With optB86b-vdW, we obtain for a parallel bilayer of PtS2 on H-MoTe2 in AbA CaB stacking (site order bottom to top, uppercase = anion, coherently strained layers) (remark: not checked against measurements; sensitive to the choice of valence shells) an energy measured from the AbA BcA registry of 22.43 meV per unit cell and a vertical separation between the closest atomic planes of neighboring layers of 3.157 Å. Calculations on a bilayer of PtSSe (S-Pt-Se from the bottom) on H-MoTe2 in AbA AbC stacking (sites lettered from the bottom, anions in capitals, strained to a common lattice) with r2SCAN+rVV10 (remark: not checked against measurements) yield an energy measured from the AbA BcA registry of 110.11 meV per unit cell, a vertical separation between the closest atomic planes of neighboring layers of 3.963 Å and an out-of-plane potential difference (top minus bottom, in vacuum) of 581.2 mV. With r2SCAN+rVV10, we obtain for a parallel bilayer of SnS2 on H-MoTe2 in AbA CaB stacking (sites lettered from the bottom, anions in capitals, strained to a common lattice) (remark: not checked against measurements; rough, as the gap is nearly or fully closed) an energy measured from the AbA BcA registry of 24.41 meV per unit cell, a vertical separation between the closest atomic planes of neighboring layers of 3.391 Å, an out-of-plane potential difference (top minus bottom, in vacuum) of -4.7 mV, a wavenumber of the rigid-layer shear mode of 12.7 cm⁻¹, a layer-breathing mode (LBM) frequency for rigid layers of 26.6 cm⁻¹ and a net electron gain of the top layer from the bottom layer of 1.19 ×10¹² cm⁻². Calculations on a parallel bilayer of MgCl2 on H-MoTe2 midway between AbA BcA and AbA CaB stacking (site order bottom to top, uppercase = anion, coherently strained layers) with r2SCAN+rVV10 (remark: not checked against measurements) yield an energy measured from the AbA BcA registry of 12.91 meV per unit cell, a vertical separation between the closest atomic planes of neighboring layers of 3.578 Å and an out-of-plane potential difference (top minus bottom, in vacuum) of 144.7 mV. With optB86b-vdW, we obtain for a parallel bilayer of HfS2 on H-MoTe2 midway between AbA BcA and AbA CaB stacking (sites lettered from the bottom, anions in capitals, strained to a common lattice) (remark: not checked against measurements; rough, as the gap is nearly or fully closed; sensitive to the choice of valence shells) an energy measured from the AbA BcA registry of 29.02 meV per unit cell and a vertical separation between the closest atomic planes of neighboring layers of 3.327 Å. With optB86b-vdW, we obtain for a parallel bilayer of ZrS2 on H-MoTe2 in AbA CaB stacking (site order bottom to top, uppercase = anion, coherently strained layers) (remark: not checked against measurements; rough, as the gap is nearly or fully closed; sensitive to the choice of valence shells) an energy measured from the AbA BcA registry of 34.35 meV per unit cell and a vertical separation between the closest atomic planes of neighboring layers of 3.282 Å.